Simulation summary

harmonic transition-state theory on optB88-vdW//rev-vdW-DF2 predicts that SiIOCH(CH2N(CH3)2)(CH3)* → dmap* + SiI* on Ni-terminated δ-Ni2Si(100) (b < a < c) (dmap: 1-dimethylamino-2-propoxide) (remark: the same calculation in rev-vdW-DF2 missed its lab check on barriers; further bonds break past the saddle) has a log10 of the forward rate constant in s⁻¹ at 200 °C of 1.6, a log10 of the forward rate constant in s⁻¹ at 300 °C of 3.5 and a log10 of the forward rate constant in s⁻¹ at 400 °C of 4.8.
harmonic transition-state theory on optB88-vdW//rev-vdW-DF2 gives Al(N(CH3)2)2Cl* decomposition to Al(N(CH3)2)Cl* and N(CH3)2* on the Al-terminated (110) surface of Al3Ti (remark: the same calculation in rev-vdW-DF2 missed its lab check on barriers) a log10 of the forward rate constant in s⁻¹ at 200 °C of 4.4, a log10 of the forward rate constant in s⁻¹ at 300 °C of 6.0, a log10 of the forward rate constant in s⁻¹ at 400 °C of 7.1, a 300 °C reverse rate constant per site at unit coverages, log10(k/s⁻¹) of 5.5 and a base-10 logarithm of the reactive sticking coefficient at 300 °C of 0.0.
harmonic transition-state theory on rev-vdW-DF2 predicts that splitting of CH2C(CH)CH2* into CH2CCH2* + CH* on the mixed aluminum/rhodium-terminated RhAl(110) surface (remark: this method missed its lab check on barriers; the saddle has no imaginary mode on a rigid slab) has a log10 of the forward rate constant in s⁻¹ at 200 °C of 5.7, a log10 of the forward rate constant in s⁻¹ at 300 °C of 7.1, a log10 of the forward rate constant in s⁻¹ at 400 °C of 8.1 and a 300 °C reverse rate constant per site at unit coverages, log10(k/s⁻¹) of 9.6.
harmonic transition-state theory on r²SCAN+rVV10//rev-vdW-DF2 gives Si3H8(ad) → SiH3SiH2SiH2(ad) + H(ad) on Ni/Si-terminated NiSi(111) precovered with 2.6 × 10¹⁴ Si atoms/cm² (simulation cell of 1.16 nm² in the surface plane) (remark: the same calculation in rev-vdW-DF2 missed its lab check on clean surfaces' barriers) a log10 of the forward rate constant in s⁻¹ at 200 °C of 7.9, a log10 of the forward rate constant in s⁻¹ at 300 °C of 8.5, a log10 of the forward rate constant in s⁻¹ at 400 °C of 8.9, a 300 °C reverse rate constant per site at unit coverages, log10(k/s⁻¹) of 0.8 and a base-10 logarithm of the reactive sticking coefficient at 300 °C of -3.9.
harmonic transition-state theory on rev-vdW-DF2 predicts that the reaction chain-C6* → CCCC* + C2* on Ru/Si-terminated CsCl-type RuSi(110) (chain-C6: a chain of bare carbon atoms) (remark: this method missed its lab check on barriers; the surface itself rearranges; a much lower path may exist) has a log10 of the forward rate constant in s⁻¹ at 200 °C of -7.6, a log10 of the forward rate constant in s⁻¹ at 300 °C of -4.1, a log10 of the forward rate constant in s⁻¹ at 400 °C of -1.7 and a 300 °C reverse rate constant per site at unit coverages, log10(k/s⁻¹) of 4.1.
harmonic transition-state theory on r²SCAN+rVV10//rev-vdW-DF2 predicts that the reaction Ir(EtCp)(cod)* + O* → Ir(cod)* + cyclo[C(CH2CH3)(O)CHCHCHCH]* on Ir(111) (cod: 1,5-cyclooctadiene) (remark: the same calculation in rev-vdW-DF2 missed its lab check on barriers; DFT didn't follow the whole path) has a log10 of the forward rate coefficient in s⁻¹ per surface site at 200 °C, for unit coverages of the reactants of 8.5, a log10 of the forward rate coefficient in s⁻¹ per surface site at 300 °C, for unit coverages of the reactants of 9.1, a log10 of the forward rate coefficient in s⁻¹ per surface site at 400 °C, for unit coverages of the reactants of 9.6 and a 300 °C reverse rate constant per site at unit coverages, log10(k/s⁻¹) of -13.7.
harmonic transition-state theory on r²SCAN+rVV10//rev-vdW-DF2 predicts that Cl–H bond cleavage in adsorbed HCl, leaving Cl* and H*, on Al3Sc(111) with mixed Al/Sc termination (remark: the same calculation in rev-vdW-DF2 missed its lab check on barriers; the path may rise further; probably too high; only an estimate, as no saddle converged) has a log10 of the forward rate constant in s⁻¹ at 200 °C of 12.7, a log10 of the forward rate constant in s⁻¹ at 300 °C of 12.7, a log10 of the forward rate constant in s⁻¹ at 400 °C of 12.7, a 300 °C reverse rate constant per site at unit coverages, log10(k/s⁻¹) of -2.5 and a base-10 logarithm of the reactive sticking coefficient at 300 °C of 0.0.
harmonic transition-state theory on r²SCAN+rVV10//rev-vdW-DF2 predicts that C2H6* → 2 CH3* on Mo(321) (remark: the same calculation in rev-vdW-DF2 missed its lab check on barriers) has a log10 of the forward rate constant in s⁻¹ at 200 °C of -2.4, a log10 of the forward rate constant in s⁻¹ at 300 °C of 0.2, a log10 of the forward rate constant in s⁻¹ at 400 °C of 2.0, a 300 °C reverse rate constant per site at unit coverages, log10(k/s⁻¹) of -11.7 and a base-10 logarithm of the reactive sticking coefficient at 300 °C of -10.3.
harmonic transition-state theory on r²SCAN+rVV10//rev-vdW-DF2 gives CCC* dissociation to C2* and C* over Si-terminated tetragonal MoSi2 (112) (remark: the same calculation in rev-vdW-DF2 missed its lab check on barriers; the surface itself rearranges) a log10 of the forward rate constant in s⁻¹ at 200 °C of -7.7, a log10 of the forward rate constant in s⁻¹ at 300 °C of -4.1, a log10 of the forward rate constant in s⁻¹ at 400 °C of -1.6 and a 300 °C reverse rate constant per site at unit coverages, log10(k/s⁻¹) of 7.1.
harmonic transition-state theory on RPBE//rev-vdW-DF2 predicts that the reaction (Cp)* → CHCHCHCHCH* on Si-terminated CoSi2(111) has a log10 of the forward rate constant in s⁻¹ at 200 °C of 2.7, a log10 of the forward rate constant in s⁻¹ at 300 °C of 4.5, a log10 of the forward rate constant in s⁻¹ at 400 °C of 5.7 and a base-10 logarithm of the reverse reaction rate constant in s⁻¹ at 300 °C of 4.9.
harmonic transition-state theory on rev-vdW-DF2 gives SiC(CH3)(NCH3)2* → Me-amd* + Si* on the Ru(10-11) surface (Me-amd: N,N'-dimethylacetamidinate) (remark: this method missed its lab check on barriers) a log10 of the forward rate constant in s⁻¹ at 200 °C of 12.0, a log10 of the forward rate constant in s⁻¹ at 300 °C of 12.2, a log10 of the forward rate constant in s⁻¹ at 400 °C of 12.3 and a 300 °C reverse rate constant per site at unit coverages, log10(k/s⁻¹) of -0.8.
harmonic transition-state theory on rev-vdW-DF2 gives the reaction HfBr3* → HfBr2* + Br* on Hf/N-terminated HfN(100) (remark: this method missed its lab check on barriers; the program warned about an electronic state) a log10 of the forward rate constant in s⁻¹ at 200 °C of 9.5, a log10 of the forward rate constant in s⁻¹ at 300 °C of 10.0, a log10 of the forward rate constant in s⁻¹ at 400 °C of 10.4 and a 300 °C reverse rate constant per site at unit coverages, log10(k/s⁻¹) of 8.5.
harmonic transition-state theory on optB88-vdW//rev-vdW-DF2 gives the reaction CH3CCHCCH2* → CH3CCHCCH* + H* on Al/Ir-terminated IrAl(110) (remark: the same calculation in rev-vdW-DF2 missed its lab check on barriers) a log10 of the forward rate constant in s⁻¹ at 200 °C of 8.6, a log10 of the forward rate constant in s⁻¹ at 300 °C of 9.4, a log10 of the forward rate constant in s⁻¹ at 400 °C of 9.9 and a 300 °C reverse rate constant per site at unit coverages, log10(k/s⁻¹) of 5.1.
harmonic transition-state theory on r²SCAN+rVV10//rev-vdW-DF2 gives the reaction MoH(Cp)* → Mo(Cp)* + H* on Si-terminated Mo3Si(110) (remark: the same calculation in rev-vdW-DF2 missed its lab check on barriers) a log10 of the forward rate constant in s⁻¹ at 200 °C of 8.9, a log10 of the forward rate constant in s⁻¹ at 300 °C of 9.7, a log10 of the forward rate constant in s⁻¹ at 400 °C of 10.2 and a 300 °C reverse rate constant per site at unit coverages, log10(k/s⁻¹) of 10.7.
harmonic transition-state theory on optB88-vdW//rev-vdW-DF2 predicts that the reaction Rh(CH2CHCHCH2)* + O* → Rh(CH2CHCHCH)* + OH* on the Rh(111) surface (remark: the same calculation in rev-vdW-DF2 missed its lab check on barriers) has a log10 of the forward rate coefficient in s⁻¹ per surface site at 200 °C, for unit coverages of the reactants of -2.3, a log10 of the forward rate coefficient in s⁻¹ per surface site at 300 °C, for unit coverages of the reactants of 0.4, a log10 of the forward rate coefficient in s⁻¹ per surface site at 400 °C, for unit coverages of the reactants of 2.3 and a 300 °C reverse rate constant per site at unit coverages, log10(k/s⁻¹) of 1.6.
harmonic transition-state theory on rev-vdW-DF2 gives the surface dissociation step SiH3F* + * → SiH3* + F* on Co/Si-terminated CoSi(100) (remark: this method missed its lab check on barriers; the saddle has no imaginary mode on a rigid slab; it probably has a faster way to split) a log10 of the forward rate constant in s⁻¹ at 200 °C of 9.1, a log10 of the forward rate constant in s⁻¹ at 300 °C of 9.6, a log10 of the forward rate constant in s⁻¹ at 400 °C of 9.9, a 300 °C reverse rate constant per site at unit coverages, log10(k/s⁻¹) of 9.3 and a base-10 logarithm of the reactive sticking coefficient at 300 °C of 0.0.
harmonic transition-state theory on rev-vdW-DF2 gives the reaction CO* → C* + O* on Si-terminated C54-TiSi2(111) precovered with 13.2 Si per nm² (simulation cell of 1.36 nm² in the surface plane) (remark: this method missed its lab check on clean surfaces' barriers; the surface itself rearranges; the search may have missed a lower arrangement of the layer) a log10 of the forward rate constant in s⁻¹ at 200 °C of 8.6, a log10 of the forward rate constant in s⁻¹ at 300 °C of 9.4, a log10 of the forward rate constant in s⁻¹ at 400 °C of 10.0, a 300 °C reverse rate constant per site at unit coverages, log10(k/s⁻¹) of -2.7 and a base-10 logarithm of the reactive sticking coefficient at 300 °C of -0.6.
harmonic transition-state theory on rev-vdW-DF2 gives the reaction Al(CH3CH(CH2)CH3)(Me-amd)* → Al(Me-amd)* + CH3CH(CH2)CH3* on Al-terminated RuAl(100) (Me-amd: N,N'-dimethylacetamidinate) (remark: this method missed its lab check on barriers; the barrier may be far too high, as the path may not begin at the reactant's lowest pose) a log10 of the forward rate constant in s⁻¹ at 200 °C of 1.7, a log10 of the forward rate constant in s⁻¹ at 300 °C of 3.9, a log10 of the forward rate constant in s⁻¹ at 400 °C of 5.5 and a 300 °C reverse rate constant per site at unit coverages, log10(k/s⁻¹) of 6.1.
harmonic transition-state theory on rev-vdW-DF2 gives the reaction Cu(C2H5)* → Cu(C2H4)* + H* on Cu(111) (remark: this method missed its lab check on barriers; the barrier may be too low, as DFT didn't follow the whole path) a log10 of the forward rate constant in s⁻¹ at 200 °C of 5.1, a log10 of the forward rate constant in s⁻¹ at 300 °C of 6.4, a log10 of the forward rate constant in s⁻¹ at 400 °C of 7.3 and a 300 °C reverse rate constant per site at unit coverages, log10(k/s⁻¹) of 4.4.
harmonic transition-state theory on RPBE//rev-vdW-DF2 predicts that splitting of CH3NH* into CH3* + NH* on the mixed nitrogen/titanium-terminated TiN(100) surface has a log10 of the forward rate constant in s⁻¹ at 200 °C of -12.7, a log10 of the forward rate constant in s⁻¹ at 300 °C of -8.2, a log10 of the forward rate constant in s⁻¹ at 400 °C of -5.0 and a 300 °C reverse rate constant per site at unit coverages, log10(k/s⁻¹) of -5.1.
harmonic transition-state theory on RPBE//rev-vdW-DF2 gives the decomposition of surface-bound CH3CH to surface-bound CH3C and hydrogen adatom on Ni(111) a log10 of the forward rate constant in s⁻¹ at 200 °C of 11.9, a log10 of the forward rate constant in s⁻¹ at 300 °C of 12.2, a log10 of the forward rate constant in s⁻¹ at 400 °C of 12.3 and a 300 °C reverse rate constant per site at unit coverages, log10(k/s⁻¹) of 6.3.
harmonic transition-state theory on RPBE//rev-vdW-DF2 gives the reaction SiHF2* → SiHF* + F* on W(110) a log10 of the forward rate constant in s⁻¹ at 200 °C of 9.6, a log10 of the forward rate constant in s⁻¹ at 300 °C of 10.2, a log10 of the forward rate constant in s⁻¹ at 400 °C of 10.6 and a 300 °C reverse rate constant per site at unit coverages, log10(k/s⁻¹) of 8.9.
harmonic transition-state theory on r²SCAN+rVV10//rev-vdW-DF2 gives the decomposition of surface-bound CH2CHCH2O to surface-bound CHCHCH2O and hydrogen adatom on Co(0001) (remark: the same calculation in rev-vdW-DF2 missed its lab check on barriers) a log10 of the forward rate constant in s⁻¹ at 200 °C of 5.6, a log10 of the forward rate constant in s⁻¹ at 300 °C of 6.9, a log10 of the forward rate constant in s⁻¹ at 400 °C of 7.9 and a 300 °C reverse rate constant per site at unit coverages, log10(k/s⁻¹) of 8.1.
harmonic transition-state theory on r²SCAN+rVV10//rev-vdW-DF2 gives the reaction Ta(NH2)I4* + H* → Ta(NH2)I3* + HI* on N-terminated ε-TaN(10-11) (remark: the same calculation in rev-vdW-DF2 missed its lab check on barriers; close to its periodic image, so may depend on the cell's size; the barrier may be far too high, as the path may not begin at the reactant's lowest pose; no saddle, and the path may rise further) a log10 of the forward rate coefficient in s⁻¹ per surface site at 200 °C, for unit coverages of the reactants of -24.1, a log10 of the forward rate coefficient in s⁻¹ per surface site at 300 °C, for unit coverages of the reactants of -17.6, a log10 of the forward rate coefficient in s⁻¹ per surface site at 400 °C, for unit coverages of the reactants of -13.0 and a 300 °C reverse rate constant per site at unit coverages, log10(k/s⁻¹) of -6.7.
harmonic transition-state theory on optB88-vdW//rev-vdW-DF2 gives CH2CH* dissociation to CH2C* + H* over Si-terminated TiSi(210) (lattice constants b < c < a) (remark: the same calculation in rev-vdW-DF2 missed its lab check on barriers) a log10 of the forward rate constant in s⁻¹ at 200 °C of 5.1, a log10 of the forward rate constant in s⁻¹ at 300 °C of 6.5, a log10 of the forward rate constant in s⁻¹ at 400 °C of 7.6 and a 300 °C reverse rate constant per site at unit coverages, log10(k/s⁻¹) of 8.4.
harmonic transition-state theory on rev-vdW-DF2 predicts that the reaction Ni(acac)* → Ni(CH3C(O)CC(CH3)O)* + H* on Al/Ni-terminated NiAl(110) (acac: acetylacetonate) (remark: this method missed its lab check on barriers; the barrier may be too low, as DFT didn't follow the whole path) has a log10 of the forward rate constant in s⁻¹ at 200 °C of 3.6, a log10 of the forward rate constant in s⁻¹ at 300 °C of 5.3, a log10 of the forward rate constant in s⁻¹ at 400 °C of 6.5 and a 300 °C reverse rate constant per site at unit coverages, log10(k/s⁻¹) of 4.9.
harmonic transition-state theory on RPBE//rev-vdW-DF2 gives *Mo(NH2)F5 → *MoF5 + *NH2 on β-Mo2N(001) (Mo/N-terminated) a log10 of the forward rate constant in s⁻¹ at 200 °C of 3.8, a log10 of the forward rate constant in s⁻¹ at 300 °C of 5.2, a log10 of the forward rate constant in s⁻¹ at 400 °C of 6.2 and a 300 °C reverse rate constant per site at unit coverages, log10(k/s⁻¹) of -7.3.
harmonic transition-state theory on optB88-vdW//rev-vdW-DF2 predicts that *AlClI → *AlI + *Cl on Al3Ta(110) (Al-terminated) (remark: the same calculation in rev-vdW-DF2 missed its lab check on barriers) has a log10 of the forward rate constant in s⁻¹ at 200 °C of 7.3, a log10 of the forward rate constant in s⁻¹ at 300 °C of 8.2 and a log10 of the forward rate constant in s⁻¹ at 400 °C of 8.8.
harmonic transition-state theory on r²SCAN+rVV10//rev-vdW-DF2 predicts that the cleavage of one Cl atom from adsorbed SiH2Cl2 to form SiH2Cl* and Cl* on the Sc/Si termination of ScSi(010) (axes chosen so that c < a < b) (remark: the same calculation in rev-vdW-DF2 missed its lab check on barriers; it probably has a faster way to split; no saddle was found on the path) has a log10 of the forward rate constant in s⁻¹ at 200 °C of 13.0, a log10 of the forward rate constant in s⁻¹ at 300 °C of 13.1, a log10 of the forward rate constant in s⁻¹ at 400 °C of 13.1 and a base-10 logarithm of the reactive sticking coefficient at 300 °C of 0.0.
harmonic transition-state theory on RPBE//rev-vdW-DF2 gives the SiH3I* → SiH2I* + H* step on the Si-terminated IrSi(011) slab (axes b < a < c) (remark: the saddle has no imaginary mode on a rigid slab; it probably has a faster way to split; the saddle is mainly another motion than the bond's breaking; the reactant is unbound in this method, so this means little) a log10 of the forward rate constant in s⁻¹ at 200 °C of 12.1, a log10 of the forward rate constant in s⁻¹ at 300 °C of 12.2 and a log10 of the forward rate constant in s⁻¹ at 400 °C of 12.2.
harmonic transition-state theory on RPBE//rev-vdW-DF2 predicts that the reaction Al(acac)(CH3)2* → Al(CH3)2* + acac* on Al-terminated θ-CuAl2(001) (acac: acetylacetonate) has a log10 of the forward rate constant in s⁻¹ at 200 °C of 2.8, a log10 of the forward rate constant in s⁻¹ at 300 °C of 4.6, a log10 of the forward rate constant in s⁻¹ at 400 °C of 5.8 and a base-10 logarithm of the reactive sticking coefficient at 300 °C of -14.0.
harmonic transition-state theory on RPBE//rev-vdW-DF2 gives *SiBr2 → *SiBr + *Br on NbSi2(10-12) (Si-terminated) a log10 of the forward rate constant in s⁻¹ at 200 °C of 11.1, a log10 of the forward rate constant in s⁻¹ at 300 °C of 11.3, a log10 of the forward rate constant in s⁻¹ at 400 °C of 11.5, a 300 °C reverse rate constant per site at unit coverages, log10(k/s⁻¹) of 3.4 and a base-10 logarithm of the reactive sticking coefficient at 300 °C of 0.0.